r²SCAN gives Ni8Si (I4/mmm) a highest magnetic moment on any atom of 0.58 μB, a μ0M of 0.48 T, a magnitude of the spin polarization at the Fermi level of 46 % and an E(lowest non-FM order) − E(FM) of 25 meV per magnetic atom. r2SCAN+rVV10 predicts that La2GaO2Cl (P4/nmm) has a ΔHf of -2.88 eV atom⁻¹. evGW0 from r2SCAN gives Ge3I4Br2 (P-3m1) a lowest direct quasiparticle bandgap at the evGW₀ level of 2.83 eV. r2SCAN+U predicts that Zn4La6O13 (Cm) has a magnetic moment of 0.00 μB/atom. r²SCAN gives ordered Sc2AgGa0.5Al0.5 (P4/mmm) a modulus of elasticity in shear of 43 GPa and a Young's modulus of elasticity of 111 GPa. r2SCAN+rVV10 gives ScNi2CuTe8 (P-3m1) a density of 7.08 g/cm3, an energy above the lowest-energy combination of other phases of 41 meV/atom, a crystal binding energy relative to isolated atoms of 3.58 eV atom⁻¹ and a DOS at EF of 0.47 per eV per atom. r²SCAN gives Bi3AsO6 (P-1) a density of 8.03 g/cm3 and a crystal binding energy relative to isolated atoms of 3.96 eV atom⁻¹. r2SCAN+rVV10 predicts that CaCs2P2S6 (P21/c) has a magnetic moment of 0.00 μB/atom.